Computed values

## NaBGeO₄ in I4̄, (100) face, film 7.2 angstroms in thickness
HSE results
calculated minimum direct band gap: 4.527 eV

## SnHgCu₂Se₄ in Amm2
optB88-vdW results
calculated bandgap: 0.00 eV
experimental value: SnHgCu2Se4 (stannite, I-42m): band gap 0.17 eV (300 K, direct)

## Zn₈RhSc₃ in Cm, neutral Sc vacancy (next to 3 Rh, 1 Sc and 12 Zn), 36-atom cell, chemical potentials of the pure elements
GGA-PBEsol results
formation energy E_f: 3.37 eV

## Ag₅Te₂S in C2/c
r²SCAN results
cell volume per atom: 25.4 Å³/atom